First-principles data

Q: What does r2SCAN+rVV10 with independent particles and G0W0's gap, at 237 nm give for Li3PO2S2 (P21/c) (gap: G0W0, wavelength: 237, thickness: 500)?
A: The refractive index at 237 nm, if that lies below the direct gap is 2.06 and the birefringence at 237 nm, if that lies below the direct gap is 0.223.

Task: estimate the DFT (PBE) result for Ta2HSe4 (R3m, #160).
Answer: magnetic moment 0.00 μB/atom

Task: estimate the HSE06 hybrid DFT result for Cs3Sb2I6Br3 (R3m, #160).
Answer: computed least direct gap 2.89 eV

Task: estimate the PET-OMAD result for half-Heusler ZrPtSn.
Answer: rise of pressure for each kelvin at fixed volume and 300 K by a learned potential 3.23 MPa/K